Calculated properties

Compound & Symmetry & System & Method & Atomic volume [Å^3/atom] \\
\hline
Mn$_{3}$Al$_{5}$ & No. 123 & no spin & r2SCAN meta-GGA & 12.7 \\
Bi$_{2}$Sb$_{2}$Te$_{3}$Se$_{3}$ & No. 160 & - & r²SCAN+rVV10 & 31.1 \\
Sc2InAl2 & Cmmm & - & r2SCAN meta-GGA & 19.8 \\
Ti$_{8}$C$_{3}$N$_{4}$ & No. 212 & - & r²SCAN+rVV10 & 10.4 \\
Pr4GaSe3 & Pm-3m & - & r2SCAN meta-GGA & 27.8 \\
ScHf$_{4}$C$_{5}$ & No. 166 & - & r2SCAN meta-GGA & 12.6 \\
Cu2Zn3Sb4O16 & P1 & - & r²SCAN+U & 12.5 \\
Y$_{4}$PtCd & No. 216 & - & r2SCAN meta-GGA & 26.9 \\